DFT results

amorphous oxide of In and Zn in the atomic ratio 2:1, O atom (bonded to 3 In and 1 Zn; 3.81 Å from the defect) at an O vacancy holding two H (charge 0; as two H on metals; the missing O was bonded to 4 In; nearest metals In at 2.1 Å, In at 2.3 Å, In at 2.4 Å, In at 2.8 Å and Zn at 3.7 Å) | HSE06 on r2SCAN geometries (remark: such values missed their lab check; a learned potential made the glass) | ¹⁷O quadrupole coupling C_Q (eQV_zz/h): 2.07 MHz
amorphous oxide of Ga and Zn in the atomic ratio 5:1, O atom (bonded to 2 Ga and 2 Zn; 2.95 Å from the defect) at an O vacancy (charge 0; the missing O was bonded to 3 Ga; nearest metals Ga at 1.4 Å, Ga at 1.6 Å, Ga at 2.0 Å, Ga at 2.8 Å and Zn at 3.1 Å) | HSE06 on r2SCAN geometries (remark: such values missed their lab check; a learned potential made the glass; the sign means little, as η is near 1) | ¹⁷O quadrupole coupling C_Q (eQV_zz/h): 3.04 MHz
amorphous oxide of In and Ga in the atomic ratio 1:5, O atom (bonded to 1 In and 2 Ga; 3.73 Å from the defect) at interstitial H (charge -1; as a hydroxyl; nearest metals Ga at 2.5 Å, Ga at 2.6 Å, Ga at 2.8 Å, Ga at 3.0 Å and Ga at 3.2 Å) | HSE06 on r2SCAN geometries (remark: such values missed their lab check; a learned potential made the glass; metals trap two of the electrons, and in HSE06 such forms are almost never as stable as charge +1; includes a lasting rearrangement of the glass) | ¹⁷O quadrupole coupling C_Q (eQV_zz/h): 5.00 MHz
amorphous In-Ga-Zn oxide (In:Ga:Zn = 5:1:6), O atom (bonded to 3 In and 1 Zn; 3.48 Å from the defect) at interstitial H (charge -1; as a hydroxyl; nearest metals Zn at 2.6 Å, In at 2.7 Å, Ga at 2.8 Å, In at 2.9 Å and In at 2.9 Å) | LAK on r2SCAN geometries (remark: such values missed their lab check; a learned potential made the glass; it may ionize in a larger cell; metals trap two of the electrons, and in HSE06 such forms are almost never as stable as charge +1; the sign means little, as η is near 1) | ¹⁷O quadrupole coupling C_Q (eQV_zz/h): -1.82 MHz
amorphous oxide with a metal composition of In:Ga:Zn = 3:1:1, O atom (bonded to 2 In, 1 Ga and 1 Zn at 1.91 to 2.29 Å), pristine, quenched model 7 | LAK on r2SCAN geometries (remark: such values missed their lab check; a learned potential made the glass) | ¹⁷O quadrupole coupling C_Q (eQV_zz/h): 3.13 MHz
amorphous oxide of Ga and Zn in the atomic ratio 2:1, O atom (bonded to 3 Ga at 1.88 to 1.90 Å), pristine, quenched model 7 | r2SCAN with semicore states (remark: such values missed their lab check; a learned potential made the glass) | ¹⁷O quadrupole coupling C_Q (eQV_zz/h): 5.94 MHz
amorphous oxide with a metal composition of In:Ga:Zn = 5:1:3, O atom (bonded to 2 In and 2 Zn at 1.90 to 2.15 Å), pristine, quenched model 6 | LAK on r2SCAN geometries (remark: such values missed their lab check; a learned potential made the glass) | ¹⁷O quadrupole coupling C_Q (eQV_zz/h): -1.84 MHz
amorphous In-Ga-Zn oxide (In:Ga:Zn = 1:1:2), O atom (bonded to 2 In and 1 Ga at 1.83 to 2.29 Å), defect-free, quenched sample 8 | LAK on r2SCAN geometries (remark: such values missed their lab check; a learned potential made the glass) | ¹⁷O quadrupole coupling C_Q (eQV_zz/h): 4.48 MHz